Calculated properties

cubic YZrRh2 in #225, (1 1 0) slab by r2SCAN meta-GGA → electron work function 3.59 eV
hexagonal NaTa3N4 in #194, (0001) slab by r2SCAN meta-GGA → electron work function 2.71 eV
rhombohedral ScNi3 in #166, (11-26) slab by r2SCAN meta-GGA → electron work function 4.08 eV
YNi4Sn in Cmmm, (131) surface, no spin by r2SCAN meta-GGA → electron work function 4.21 eV